First-principles data

## Ti2PbC (P63/mmc)
r2SCAN results
elastic stiffness C11: 257 GPa
elastic stiffness C12: 96.9 GPa
elastic stiffness C13: 55.4 GPa
elastic stiffness C33: 236 GPa
elastic stiffness C44: 72.9 GPa

## rubidium tetrafluoroferrate(III) (RbFeF4) (P4/mmm, #123)
r²SCAN+U results
elastic stiffness C11: 160 GPa
elastic stiffness C12: 17.7 GPa
elastic stiffness C13: 20.5 GPa
elastic stiffness C33: 82.2 GPa
elastic stiffness C44: 2.6 GPa
elastic stiffness C66: 18.1 GPa

## Mg2Pt6B (Fm-3m, #225)
r2SCAN results
elastic stiffness C11: 287 GPa
elastic stiffness C12: 163 GPa
elastic stiffness C44: 64.6 GPa

## Ag6ZnSn (Amm2, #38)
r2SCAN results
elastic stiffness C44: 42.0 GPa
elastic stiffness C55: 37.5 GPa
elastic stiffness C66: 36.7 GPa

## NiIrB (Fdd2, #43)
r2SCAN results
elastic stiffness C44: 41.6 GPa
elastic stiffness C55: 126 GPa
elastic stiffness C66: 51.2 GPa

## La2Zn17 (R-3m)
r2SCAN results
elastic stiffness C11: 168 GPa
elastic stiffness C12: 55.2 GPa
elastic stiffness C13: 41.1 GPa
elastic stiffness C33: 177 GPa
elastic stiffness C44: 58.8 GPa
elastic stiffness C14: -1.1 GPa

## Rh2B (Pnnm, #58)
r2SCAN results
elastic stiffness C44: 52.7 GPa
elastic stiffness C55: 136 GPa
elastic stiffness C66: 59.2 GPa

## V8GaC4 (C2/m, #12)
r2SCAN results
elastic stiffness C46: 19.6 GPa

## Ti3Ni2Ir2 (C2/m, #12)
r2SCAN results
elastic stiffness C44: 109 GPa
elastic stiffness C55: 73.4 GPa
elastic stiffness C66: 96.7 GPa
elastic stiffness C15: -21.9 GPa
elastic stiffness C25: 15.4 GPa
elastic stiffness C35: 29.1 GPa

## Ga2Al2GeO8 (C2/m, #12)
r2SCAN results
elastic stiffness C11: 230 GPa
elastic stiffness C12: 122 GPa
elastic stiffness C13: 131 GPa
elastic stiffness C22: 407 GPa
elastic stiffness C23: 105 GPa
elastic stiffness C33: 365 GPa

## Y4Cu3Ag (Pmmm, #47)
r2SCAN results
elastic stiffness C44: 33.1 GPa
elastic stiffness C55: 36.4 GPa
elastic stiffness C66: 36.0 GPa

## NiSiAsP2 (Cm, #8)
r2SCAN results
elastic stiffness C44: 50.7 GPa
elastic stiffness C55: 81.3 GPa
elastic stiffness C66: 43.1 GPa
elastic stiffness C15: 2.9 GPa
elastic stiffness C25: -11.6 GPa
elastic stiffness C35: 3.9 GPa

## WPd3Pt4 (I4/mmm)
r2SCAN results
elastic stiffness C11: 331 GPa
elastic stiffness C12: 190 GPa
elastic stiffness C13: 203 GPa
elastic stiffness C33: 313 GPa
elastic stiffness C44: 102 GPa
elastic stiffness C66: 118 GPa

## Ti5TaC3 (C2/m)
r2SCAN results
elastic stiffness C11: 396 GPa
elastic stiffness C12: 95.4 GPa
elastic stiffness C13: 152 GPa
elastic stiffness C22: 387 GPa
elastic stiffness C23: 98.4 GPa
elastic stiffness C33: 394 GPa

## RbBiO2 (C2/c, #15)
r2SCAN results
elastic stiffness C11: 52.1 GPa
elastic stiffness C12: 15.4 GPa
elastic stiffness C13: 29.4 GPa
elastic stiffness C22: 24.4 GPa
elastic stiffness C23: 19.0 GPa
elastic stiffness C33: 89.1 GPa

## calcium nitride chloride (Ca2NCl) (R-3m, #166)
r2SCAN results
elastic stiffness C11: 138 GPa
elastic stiffness C12: 38.1 GPa
elastic stiffness C13: 30.1 GPa
elastic stiffness C33: 116 GPa
elastic stiffness C44: 36.8 GPa
elastic stiffness C14: 4.6 GPa

## ZnIrAsO6 (P-31c)
r2SCAN results
elastic stiffness C11: 344 GPa
elastic stiffness C12: 171 GPa
elastic stiffness C13: 87.0 GPa
elastic stiffness C33: 181 GPa
elastic stiffness C44: 48.8 GPa
elastic stiffness C15: -10.3 GPa

## TlNdMo2O8 (P4/nnc, #126)
r2SCAN results
elastic stiffness C11: 78.4 GPa
elastic stiffness C12: 26.5 GPa
elastic stiffness C13: 43.7 GPa
elastic stiffness C33: 103 GPa
elastic stiffness C44: 38.1 GPa
elastic stiffness C66: 24.5 GPa

## Ti3GeO (Cmcm)
r2SCAN results
elastic stiffness C11: 225 GPa
elastic stiffness C12: 153 GPa
elastic stiffness C13: 133 GPa
elastic stiffness C22: 228 GPa
elastic stiffness C23: 111 GPa
elastic stiffness C33: 355 GPa

## Nb3Ru4Zn (I4/mmm, #139)
r2SCAN results
elastic stiffness C11: 385 GPa
elastic stiffness C12: 168 GPa
elastic stiffness C13: 179 GPa
elastic stiffness C33: 380 GPa
elastic stiffness C44: 104 GPa
elastic stiffness C66: 73.2 GPa

## Sc2NiIr (P4/mmm)
r2SCAN results
elastic stiffness C11: 231 GPa
elastic stiffness C12: 94.4 GPa
elastic stiffness C13: 109 GPa
elastic stiffness C33: 206 GPa
elastic stiffness C44: 66.9 GPa
elastic stiffness C66: 61.5 GPa

## Ru6Al5Ge (Cmmm, #65)
r2SCAN results
elastic stiffness C11: 394 GPa
elastic stiffness C12: 130 GPa
elastic stiffness C13: 157 GPa
elastic stiffness C22: 393 GPa
elastic stiffness C23: 157 GPa
elastic stiffness C33: 366 GPa

## Hf5In2Al (I4/mmm, #139)
r2SCAN results
elastic stiffness C11: 144 GPa
elastic stiffness C12: 113 GPa
elastic stiffness C13: 71.0 GPa
elastic stiffness C33: 175 GPa
elastic stiffness C44: 78.5 GPa
elastic stiffness C66: 79.0 GPa

## C12H10Cl2N2Zn (P-1, #2)
r²SCAN+rVV10 results
elastic stiffness C24: 2.1 GPa
elastic stiffness C25: -2.7 GPa
elastic stiffness C26: 2.1 GPa
elastic stiffness C34: 0.0 GPa
elastic stiffness C35: -2.0 GPa
elastic stiffness C36: -1.6 GPa

## WTe3O12 (P2, #3)
r2SCAN results
elastic stiffness C46: -10.1 GPa

## Cd4TeS3 (R3m)
r²SCAN+rVV10 results
elastic stiffness C11: 82.3 GPa
elastic stiffness C12: 44.9 GPa
elastic stiffness C13: 40.2 GPa
elastic stiffness C33: 87.8 GPa
elastic stiffness C44: 12.2 GPa
elastic stiffness C14: 6.6 GPa

## C18H18N8Pd (P-1, #2)
r²SCAN+rVV10 results
elastic stiffness C11: 15.9 GPa
elastic stiffness C12: 14.4 GPa
elastic stiffness C13: 8.4 GPa
elastic stiffness C22: 19.7 GPa
elastic stiffness C23: 7.1 GPa
elastic stiffness C33: 39.5 GPa

## BaSn2VF8 (P-1)
r²SCAN+U results
elastic stiffness C44: 16.8 GPa
elastic stiffness C55: 19.0 GPa
elastic stiffness C66: 34.4 GPa
elastic stiffness C14: -3.6 GPa
elastic stiffness C15: -1.0 GPa
elastic stiffness C16: -2.6 GPa

## cubic Rb3Bi (Fm-3m, #225)
r²SCAN+rVV10 results
elastic stiffness C11: 15.5 GPa
elastic stiffness C12: 11.0 GPa
elastic stiffness C44: 12.8 GPa

## BaCaSe2 (R-3m, #166)
r²SCAN+rVV10 results
elastic stiffness C11: 78.8 GPa
elastic stiffness C12: 25.3 GPa
elastic stiffness C13: 32.5 GPa
elastic stiffness C33: 78.2 GPa
elastic stiffness C44: 36.9 GPa
elastic stiffness C14: 10.5 GPa

## HgSbAs (P3m1, #156)
r²SCAN+rVV10 results
elastic stiffness C11: 76.1 GPa
elastic stiffness C12: 17.1 GPa
elastic stiffness C13: 24.9 GPa
elastic stiffness C33: 37.7 GPa
elastic stiffness C44: 15.0 GPa
elastic stiffness C14: -13.8 GPa

## Ca3Au (Cmcm, #63)
r2SCAN results
elastic stiffness C11: 43.6 GPa
elastic stiffness C12: 23.1 GPa
elastic stiffness C13: 24.4 GPa
elastic stiffness C22: 36.3 GPa
elastic stiffness C23: 16.6 GPa
elastic stiffness C33: 35.9 GPa